Computed values

Formula, Symmetry, Case, Functional, EA [eV]
ZnMn2O4, I41/amd, "(101) surface, ending in half a plane of Mn over Zn, from the bulk band edges", r2SCAN+U, 2.78
BaCaSn, Pnma, "(100) surface, ending in Ba over Ca, from the bulk band edges", DFT-r2SCAN, 1.59
BiAuOTe(111) surface, P4/nmm, "terminated by a half-occupied layer of Au, with Bi beneath, from the bulk band edges", DFT-r2SCAN, 4.47
KHTeOF4(10-1) surface, P2_1, "terminated by 2 F, with Te beneath, from the bulk band edges", DFT-HSE06, 1.37
Cs4B9S9, P-1, "(001) surface, ending in Cs over S and Cs, from the bulk band edges", DFT-HSE06, 0.94
Zn2In2O5(11-20) surface, R3m, "Zn2In2O5-terminated, with Zn2In2O5 beneath, from the bulk band edges", DFT-r2SCAN, 4.74
Ag2SiTe3(11-1) surface, Cc, "Te-terminated, with Te and Si beneath, from the bulk band edges", DFT-HSE06, 4.06
AgSnF5(10-2) surface, C2/c, "F-terminated, with AgSnF3 beneath, from the bulk band edges", DFT-HSE06, 4.49
CaCuAs(10-12) surface, P6_3/mmc, "CuAs-terminated, with 2 Ca beneath, from the bulk band edges", DFT-r2SCAN, 2.98
Ba2ZnSe3(100) surface, Pnma, "Ba-terminated, with Se, a half-occupied layer of Ba, Se, Zn and Se beneath, from the bulk band edges", r2SCAN+rVV10, 0.94
LaMg2NbN4, Pmn21, "(010) surface, ending in Mg2N2 over N, from the bulk band edges", DFT-r2SCAN, 2.02
OsSbS(100) surface, P2_1/c, "Sb-terminated, with Os beneath, from the bulk band edges", DFT-r2SCAN, 3.56